Ti6VZn5 (space group Cmmm)
functional: r²SCAN
largest spin moment within a sphere: 1.81 μB

Sr$_2$YCu$_2$NbO$_8$ (space group P4/mmm, no. 123)
functional: r²SCAN
largest spin moment within a sphere: 0.51 μB